{"formula": "a free-standing (001) film of 6 cation layers cut from monoclinic (P21/c) HfO2", "case": "2×1 cell, bare, doped with 2 Gd for Hf and 1 O vacancy per 53 Å² cell, dopants in the second cation layer", "xc": "one-shot HSE06 on r²SCAN+rVV10 orbitals and geometries", "remark": "not checked against measurements; includes a move of the O vacancy to the surface", "dopant formation energy with bixbyite Gd2O3 as source and monoclinic HfO2 as sink [eV per Gd]": 0.331}
{"formula": "a free-standing (001) film of 6 cation layers cut from polar orthorhombic (Pca21) Hf0.5Zr0.5O2", "case": "polar axis c, Hf and Zr in alternate planes, 1×2 cell, with 2 × (OH⁻ added on the positive face and H⁺ added on the negative face), doped with 2 Gd for Hf and 1 O vacancy per 53 Å² cell, dopants in the middle layers", "xc": "r²SCAN on r²SCAN+rVV10 geometries", "remark": "not checked against measurements; the doped film is only metastable", "dopant formation energy with bixbyite Gd2O3 as source and monoclinic HfO2 as sink [eV per Gd]": 0.106}
{"formula": "free-standing (-111) slab of monoclinic (P21/c) ZrO2 with 6 cation layers", "case": "no surface passivation, Gd incorporated on Zr sites of the uppermost cation layer, 2 per 44 Å² cell along with 1 oxygen vacancy", "xc": "LDA on r²SCAN+rVV10 geometries", "remark": "not checked against measurements", "dopant formation energy with bixbyite Gd2O3 as source and monoclinic ZrO2 as sink [eV per Gd]": -0.430, "vacuum-level offset of the doped film minus that of the undoped film (dopant-side face relative to the opposite face) [eV]": -1.04}